r²SCAN+SOC gives electron transport in As2Se3 (arsenic triselenide) (P-1) a Seebeck coefficient at 300 K and a carrier concentration of 1e+21 cm⁻³ of -33 uV/K.

r2SCAN predicts that AgCu2MnS4 (I-42m) has a u_rms,∥c(Ag, 298 K) of 0.161 Å, an Ag RMS displacement ⊥ c at 298 K of 0.168 Å, a u_rms,∥c(Cu, 298 K) of 0.162 Å, a Cu RMS displacement ⊥ c at 298 K of 0.129 Å, a u_rms,∥c(Mn, 298 K) of 0.109 Å and a Mn RMS displacement ⊥ c at 298 K of 0.120 Å.